## WMoS2Te2 (P2/m)
PET-OMAD-S+D3(BJ) (machine-learned potential) results
bulk modulus: 74 GPa

## Pb3SnSSe3 (Amm2), neutral Sn-on-S antisite, 32-atom cell, from the pure elements
LAK results
remark: doubtful: it includes the strain energy of another functional's geometry
formation enthalpy: 3.3 eV

## Pd9Ag2Sn (P4/mmm), neutral palladium vacancy defect (site 3 of 4), 24-atom simulation cell, with respect to the elemental phases
r2SCAN+SOC results
remark: doubtful: it includes the strain energy of another functional's geometry
formation enthalpy: 1.3 eV

## Ba2Ag4Ga3Al (C222)
r2SCAN results
electronic DOS in a window of about ±0.4 eV centered on the Fermi energy: 0.565 states/eV per atom